Computed values

sodium copper titanium sulfide NaCuTiS₃ [Pnma], Cu vacancy (V(Cu)); r2SCAN with HSE06 band edges (remark: further charges may be stable); unpaired-spin count for q = 0 1; unpaired-spin count for q = -1 0.00
K₂Pb(OH)₆ [R-3], K vacancy (V(K)); r2SCAN with HSE06 band edges (remark: further charges may be stable); unpaired-spin count for q = 0 1; unpaired-spin count for q = -1 0.00